DFT results

DFT-PBEsol predicts that Cl6 Na1 Rb2 Y1 [#225] has a longitudinal speed of sound in a polycrystal of 3.563 km/s, a transverse speed of sound in a polycrystal of 1.957 km/s and an elastic Debye temperature of 210.3 K.

DFT (LDA) predicts that an isolated sheet of Hf1 S8 V2 Zr1 [#12] (1 layer) has a density of states within about 0.2 eV of the Fermi level of 0.612 states/eV per atom, a spin polarisation near the Fermi level of 86.24 % and a largest spin moment on one atom of 0.933 μB.

HSEsol+SOC predicts that the (10-10) surface of Mg6In2Ga [P-62m] (6.9 Å film) has a work function of 3.99 eV.

PET-OMat-S (machine-learned potential) predicts that a neutral B interstitial in NiAgCu6 [Pm] (32-atom cell, from the pure elements) has a defect formation energy of 0.77 eV.